Computed values

When Ag9Ga2La3 in #71 is calculated with r²SCAN, the interband ε2 (0.5 eV) is 87, the interband ε2 (0.75 eV) is 66, the interband ε2 (1 eV) is 49, the interband ε2 (1.25 eV) is 33, the interband ε2 (1.5 eV) is 24 and the interband ε2 (2 eV) is 15.
When Pd2PtAs in Cmcm is calculated with r²SCAN, the interband ε2 (3 eV) is 12 and the interband ε2 (5 eV) is 8.0.
When PtSiTm in #62 is calculated with r²SCAN, the interband ε2 (3 eV) is 11 and the interband ε2 (5 eV) is 8.7.
We ran r²SCAN on SrCu2Si in Cmcm and found that its interband ε2 (0.5 eV) is 44, its interband ε2 (0.75 eV) is 21, its interband ε2 (1 eV) is 14, its interband ε2 (1.25 eV) is 12, its interband ε2 (1.5 eV) is 13 and its interband ε2 (2 eV) is 12.